First-principles data

According to a calculation of the electrons' pair interaction (RPA screening on LDA's bands), the Sc-Tc compound ScTc2 (Fd-3m) has a Fermi-surface-averaged screened Coulomb interaction μ of 0.32.

At the a calculation of the electrons' pair interaction (RPA screening on LDA's bands) level, B2 ScCo shows a Fermi-surface-averaged screened Coulomb interaction μ of 0.22.

At the a calculation of the electrons' pair interaction (RPA screening on LDA's bands) level, AlB2-type beryllium diboride shows a Fermi-surface-averaged screened Coulomb interaction μ of 0.21.